Cr₅Ge₃C [P6₃/mcm]
functional: SCAN+rVV10
electronic density of states near the Fermi level (within about 0.4 eV): 0.652 states/eV per atom
spin polarization near the Fermi level: 10.11 %
largest local spin magnetic moment μ_spin: 2.067 Bohr magnetons